Simulation summary

According to HSE06 hybrid DFT, Co on Zr's site in monoclinic ZrO2 in P21/c (charge +1, spin 2, about C1 symmetry, nucleus: O with 1 Co at 2.02 Å and 3 Zr at 2.17 to 2.51 Å, 2.02 Å from the atom with the most spin) (remark: a lower, rearranged state exists; the ground state is unsure) has a spin-up minus spin-down p occupation in the atom's PAW sphere of -0.014 electrons. At the HSE06 hybrid DFT level, a pair made of B-site Mg and B-site Mg in hexagonal BN (at the measured lattice, charge -1, spin 1/2, about C1 symmetry, nucleus: N with 2 B at 1.40 Å and 1 Mg at 1.94 Å, 2.73 Å from the atom with the most spin) (remark: this charge is never the stable one) shows a spin-up minus spin-down p occupation in the atom's PAW sphere of 0.038 electrons. At the HSE06 hybrid DFT level, a pair made of Hf-site Ti and Hf-site Ba in monoclinic HfO$_2$ (charge -3, spin 1/2, about C1 symmetry, nucleus: O with 1 Ti at 1.83 Å, 1 Hf at 2.03 Å and 1 Ba at 2.40 Å, 1.83 Å from the atom with the most spin) shows a spin-up minus spin-down p occupation in the atom's PAW sphere of -0.019 electrons. According to HSE06 hybrid DFT, Hf-site Mn in zircon-type HfSiO$_4$ (charge -1, spin 2, about C2v symmetry, nucleus: O with 1 Si at 1.60 Å and 1 Hf at 2.01 Å, 2.58 Å from the atom with the most spin, mean of 2 alike) has a spin-up minus spin-down p occupation in the atom's PAW sphere of 0.016 electrons.